Simulation summary

crystal, symmetry, functional, result
SnSb, Cmcm, r²SCAN+rVV10, average atomic basin volume of tin from Bader analysis 27.8 Å^3; average atomic basin volume of antimony from Bader analysis 31.7 Å^3
CsK₂(CO₃)₂, C2/m, r²SCAN, average atomic basin volume of cesium from Bader analysis 37.6 Å^3; average atomic basin volume of potassium from Bader analysis 20.0 Å^3; average atomic basin volume of carbon from Bader analysis 3.2 Å^3; average atomic basin volume of oxygen from Bader analysis 17.9 Å^3
BaAg₂Pa₂S₇, I4/mmm, r²SCAN+rVV10, average atomic basin volume of silver from Bader analysis 17.5 Å^3; average atomic basin volume of barium from Bader analysis 28.3 Å^3; average atomic basin volume of protactinium from Bader analysis 18.4 Å^3; average atomic basin volume of sulfur from Bader analysis 26.7 Å^3
Ta₄CTe₅, C2/m, r²SCAN, average atomic basin volume of tantalum from Bader analysis 14.7 Å^3; average atomic basin volume of carbon from Bader analysis 12.2 Å^3; average atomic basin volume of tellurium from Bader analysis 32.7 Å^3
CsAgZnCl5, C2/c, r²SCAN+rVV10, average atomic basin volume of cesium from Bader analysis 37.3 Å^3; average atomic basin volume of silver from Bader analysis 17.2 Å^3; average atomic basin volume of zinc from Bader analysis 12.6 Å^3; average atomic basin volume of chlorine from Bader analysis 31.7 Å^3
MgZnSe2, Cm, r²SCAN+rVV10, average atomic basin volume of magnesium from Bader analysis 6.7 Å^3; average atomic basin volume of zinc from Bader analysis 14.8 Å^3; average atomic basin volume of selenium from Bader analysis 37.7 Å^3
SrAg8Ga4, I4/mmm, r²SCAN, average atomic basin volume of strontium from Bader analysis 18.3 Å^3; average atomic basin volume of silver from Bader analysis 19.3 Å^3; average atomic basin volume of gallium from Bader analysis 16.1 Å^3
Sr₃Co₃O₈, Cm, r²SCAN+U, average atomic basin volume of strontium from Bader analysis 15.8 Å^3; average atomic basin volume of cobalt from Bader analysis 8.4 Å^3; average atomic basin volume of oxygen from Bader analysis 12.7 Å^3
ZrTaOs, Imma, r²SCAN, average atomic basin volume of zirconium from Bader analysis 14.5 Å^3; average atomic basin volume of tantalum from Bader analysis 17.2 Å^3; average atomic basin volume of osmium from Bader analysis 23.6 Å^3
Pd3AuAs8, R-3, r²SCAN, average atomic basin volume of palladium from Bader analysis 17.1 Å^3; average atomic basin volume of gold from Bader analysis 20.3 Å^3; average atomic basin volume of arsenic from Bader analysis 19.1 Å^3
C₁₂H₁₆N₂O₃, P-1, r²SCAN+rVV10, average atomic basin volume of carbon from Bader analysis 9.2 Å^3; average atomic basin volume of hydrogen from Bader analysis 6.0 Å^3; average atomic basin volume of oxygen from Bader analysis 13.8 Å^3; average atomic basin volume of nitrogen from Bader analysis 13.3 Å^3
CaMg₉Ag₃, C2/m, r²SCAN, average atomic basin volume of calcium from Bader analysis 16.8 Å^3; average atomic basin volume of magnesium from Bader analysis 12.7 Å^3; average atomic basin volume of silver from Bader analysis 50.4 Å^3
MnVSbO₆, Pbcn, r²SCAN+U, average atomic basin volume of manganese from Bader analysis 9.5 Å^3; average atomic basin volume of vanadium from Bader analysis 6.6 Å^3; average atomic basin volume of antimony from Bader analysis 8.9 Å^3; average atomic basin volume of oxygen from Bader analysis 12.4 Å^3
Pb₈O₅(AsO₄)₂, C2/m, r²SCAN, average atomic basin volume of lead from Bader analysis 25.7 Å^3; average atomic basin volume of arsenic from Bader analysis 8.0 Å^3; average atomic basin volume of oxygen from Bader analysis 14.9 Å^3
Hg₃AsS₄Br, P6₃mc, r²SCAN, average atomic basin volume of mercury from Bader analysis 23.9 Å^3; average atomic basin volume of arsenic from Bader analysis 23.8 Å^3; average atomic basin volume of sulfur from Bader analysis 26.2 Å^3; average atomic basin volume of bromine from Bader analysis 34.7 Å^3
Mg₄Pd₅Sb₄, R3m, r²SCAN, average atomic basin volume of magnesium from Bader analysis 6.2 Å^3; average atomic basin volume of palladium from Bader analysis 23.5 Å^3; average atomic basin volume of antimony from Bader analysis 28.3 Å^3
Sr₆Rh₂Ag, P-31m, r²SCAN, average atomic basin volume of strontium from Bader analysis 29.3 Å^3; average atomic basin volume of rhodium from Bader analysis 53.4 Å^3; average atomic basin volume of silver from Bader analysis 67.8 Å^3
Mg₄Ag₃In₂, C2/m, r²SCAN, average atomic basin volume of magnesium from Bader analysis 7.0 Å^3; average atomic basin volume of silver from Bader analysis 28.4 Å^3; average atomic basin volume of indium from Bader analysis 32.2 Å^3
Nb2NiPd9, P4/mmm, r²SCAN, average atomic basin volume of niobium from Bader analysis 12.6 Å^3; average atomic basin volume of nickel from Bader analysis 12.0 Å^3; average atomic basin volume of palladium from Bader analysis 15.8 Å^3
Sc₃AuAl₂, P4/mmm, r²SCAN, average atomic basin volume of scandium from Bader analysis 12.0 Å^3; average atomic basin volume of gold from Bader analysis 28.6 Å^3; average atomic basin volume of aluminum from Bader analysis 25.7 Å^3
NaHSO₄·H₂O, Cc, r²SCAN, average atomic basin volume of sodium from Bader analysis 8.6 Å^3; average atomic basin volume of hydrogen from Bader analysis 1.8 Å^3; average atomic basin volume of sulfur from Bader analysis 3.7 Å^3; average atomic basin volume of oxygen from Bader analysis 17.6 Å^3
Na2HfGe2O7, P-1, r²SCAN, average atomic basin volume of sodium from Bader analysis 8.9 Å^3; average atomic basin volume of hafnium from Bader analysis 9.9 Å^3; average atomic basin volume of germanium from Bader analysis 7.9 Å^3; average atomic basin volume of oxygen from Bader analysis 16.5 Å^3
KCu(HSeO₃)₂Cl, P2/c, r²SCAN+U, average atomic basin volume of potassium from Bader analysis 19.7 Å^3; average atomic basin volume of copper from Bader analysis 10.2 Å^3; average atomic basin volume of hydrogen from Bader analysis 1.5 Å^3; average atomic basin volume of selenium from Bader analysis 15.6 Å^3; average atomic basin volume of chlorine from Bader analysis 32.5 Å^3; average atomic basin volume of oxygen from Bader analysis 15.3 Å^3
Ca₂LaRh₂, Immm, r²SCAN, average atomic basin volume of calcium from Bader analysis 15.4 Å^3; average atomic basin volume of lanthanum from Bader analysis 25.4 Å^3; average atomic basin volume of rhodium from Bader analysis 33.9 Å^3
Hf₃Nb₃Sn₂, R32, r²SCAN, average atomic basin volume of hafnium from Bader analysis 16.9 Å^3; average atomic basin volume of niobium from Bader analysis 19.8 Å^3; average atomic basin volume of tin from Bader analysis 25.4 Å^3
CsRuInH₆, P312, r²SCAN, average atomic basin volume of cesium from Bader analysis 40.4 Å^3; average atomic basin volume of ruthenium from Bader analysis 17.1 Å^3; average atomic basin volume of indium from Bader analysis 18.9 Å^3; average atomic basin volume of hydrogen from Bader analysis 8.7 Å^3
SrLaAgZn, P4mm, r²SCAN, average atomic basin volume of strontium from Bader analysis 22.1 Å^3; average atomic basin volume of lanthanum from Bader analysis 25.3 Å^3; average atomic basin volume of silver from Bader analysis 34.4 Å^3; average atomic basin volume of zinc from Bader analysis 31.8 Å^3
NiOsF₆, R-3, r²SCAN+U, average atomic basin volume of nickel from Bader analysis 8.7 Å^3; average atomic basin volume of osmium from Bader analysis 11.8 Å^3; average atomic basin volume of fluorine from Bader analysis 13.0 Å^3
YMg₂AgAu₄, R-3m, r²SCAN, average atomic basin volume of yttrium from Bader analysis 15.1 Å^3; average atomic basin volume of magnesium from Bader analysis 6.1 Å^3; average atomic basin volume of silver from Bader analysis 17.3 Å^3; average atomic basin volume of gold from Bader analysis 27.7 Å^3
TiCl₃, C2/m, r²SCAN+U+rVV10, average atomic basin volume of titanium from Bader analysis 9.5 Å^3; average atomic basin volume of chlorine from Bader analysis 29.1 Å^3
SrMgAg, P-62m, r²SCAN, average atomic basin volume of strontium from Bader analysis 21.9 Å^3; average atomic basin volume of magnesium from Bader analysis 15.7 Å^3; average atomic basin volume of silver from Bader analysis 46.5 Å^3
Cs₆TeBr₄, Cmcm, r²SCAN+rVV10, average atomic basin volume of cesium from Bader analysis 42.2 Å^3; average atomic basin volume of tellurium from Bader analysis 69.3 Å^3; average atomic basin volume of bromine from Bader analysis 48.5 Å^3